DFT results

ZrF4 in the amorphous phase, ligand transfer F* + Si(CH3)4 → CH3* + SiF(CH3)3, which hands CH3 to a top Zr atom (originally bonded to 6 F), 1.39 nm² cell by transition-state theory on r2SCAN+rVV10 (remark: this method missed its lab check on barriers; one site of one small amorphous model) → log10 of the unimolecular rate constant in s⁻¹ at 150 °C, adsorbed state to transition state -6.8, log10 of the unimolecular rate constant in s⁻¹ at 250 °C, adsorbed state to transition state -3.3, log10 of the unimolecular rate constant in s⁻¹ at 350 °C, adsorbed state to transition state -0.9
SiO2 on Si0.75Ge0.25(001) strained to Si, Si atom (bonded to 2 Si at 2.35 Å and 1 Ge at 2.55 Å; 2.0 Å from the defect's centre; 7.9 Å into the Si0.75Ge0.25 from the interface) at a Si vacancy (charge 0; 8.9 Å into the Si0.75Ge0.25 from the interface) in a stack by PBEsol ΔSCF on HSE06 geometries (remark: atoms' shifts narrowly missed their lab check; one small model of the interface; the alloy is an ordered stand-in; the frozen core made Si's shifts 12% too large in test molecules; not converged with the cell's size) → Si 2p core-level shift relative to the mean binding energy inside defect-free Si0.75Ge0.25 -0.12 eV, Si 2p core-level shift in the initial-state approximation, relative to the average for atoms inside the Si0.75Ge0.25 in the absence of the defect 0.32 eV